Computed values

In3P2As (Imm2), +4.5% uniaxial strain along [100], other dimensions held by PBE → mean distance to the nearest neighbour 2.619 Å, shortest distance from P to its first shell of neighbours 2.604 Å, longest distance from P to its first shell of neighbours 2.653 Å
ordered Sn0.125Si0.875C (Pm), sheared by +6.75% between the [010] and [001] axes by PBEsol → electron effective mass 0.35 m_e
TiV4Si3 (I4/mcm) by revTPSS → density of states within about 0.4 eV of the Fermi level 0.801 states/eV per atom
Pb9Si (R3m) by PET-OMAD-S (machine-learned potential) → volume 39 Å³/atom
InScAsI (P-6m2), external pressure of 3 GPa by rev-vdW-DF2 → change in volume -12.25 %
Hf5ZrN6 (P-6m2), external pressure of 16 GPa by PBEsol → volume 11 Å³/atom
Ni4AgCuSn2 (P4/mmm) by SevenNet-l3i5 (machine-learned potential) (remark: doubtful: it relaxed to a cell whose proportions differ from the given one's by over 8%) → shear modulus (Hill average) 34.65 GPa, Young's modulus (Hill average) 95.99 GPa, elastic constant C11 189.1 GPa, elastic constant C12 96.08 GPa, elastic constant C13 131.5 GPa, elastic constant C33 156.1 GPa
YSc2In2N5 (R3m), ε_[1-100] = +1.5%, uniaxial by PBE → lattice constant a 3.351 Å, lattice constant c 40.07 Å, density 6.174 g/cm³, mean distance to the nearest neighbour 2.317 Å, shortest distance from Y to its first shell of neighbours 2.373 Å, longest distance from Y to its first shell of neighbours 2.405 Å
Sr2AgGaO4 (P4/mmm) by MACE-MPA-0 (machine-learned potential) → lowest optical phonon at the zone centre (negative if imaginary) 56.80 cm⁻¹
ordered Sn0.125Ge0.625Si0.25 (P3m1), ordering with P3m1 symmetry, 10% of pairs unlike by AM05 → formation energy 0.1 eV/atom
NaPbI3 (Pm-3m) by PBE → formation energy -0.8 eV/atom
Y2InN3 (P-3m1), at 10 GPa by PBEsol → static dielectric constant 36
Bi2Sb2SeTe5, sheet, ε = +3% along the shortest lattice translation, zero transverse strain by RPBE → calculated band gap 0.6 eV
Sr2ZrSnO6 (P4/mcc) by r2SCAN → energy relative to the I4/m order 7.452 meV/atom
Ta6BSi2 (P-62m) by SevenNet-l3i5 (machine-learned potential) → elastic constant C44 107.0 GPa, Poisson's ratio (Hill average) 0.313, longitudinal speed of sound in a polycrystal 4.969 km/s, transverse speed of sound in a polycrystal 2.592 km/s, elastic Debye temperature 344.8 K
PdZnAl (F-43m) by rSCAN → density of states within about 0.2 eV of the Fermi level 0.389 states/eV per atom, mean Fermi velocity 10.76 10⁵ m/s
Ba2SbNbTe6 (P-3m1) by PBE (remark: doubtful: it includes the strain energy of another functional's geometry) → formation energy -0.7 eV/atom
MgBeO2 (P3m1) by r2SCAN (remark: doubtful) → hole mass (harmonic mean over directions) 1.320 m_e
Li9Ge4 (P63/mmc) by PBE → bulk modulus 34 GPa
PtCoAl2 (Fm-3m) by SevenNet-0 (machine-learned potential) → formation energy -0.8 eV/atom
FeB-type TiSi (Pnma), +3% biaxial strain in the (100) plane, other dimensions held by LDA → density of states within about 0.2 eV of the Fermi level 0.316 states/eV per atom, energy relative to the unstrained cell 29.54 meV/atom, mean in-plane stress, positive in tension 10.41 GPa
Cu2CdSnO4 (C2/m), -1.5% biaxial strain in the (001) plane by PBEsol → energy relative to the unstrained cell 4.574 meV/atom, mean in-plane stress, positive in tension -3.372 GPa
HfZr2Nb2N5 (R3m), at 8 GPa by r2SCAN → lattice constant a 3.158 Å, lattice constant c 38.62 Å, density 9.212 g/cm³, mean distance to the nearest neighbour 2.219 Å, shortest distance from Hf to its first shell of neighbours 2.202 Å, longest distance from Hf to its first shell of neighbours 2.229 Å
Sc2YInO6 (R3), +1.5% (0001) biaxial strain by LDA → electron effective mass 0.51 m_e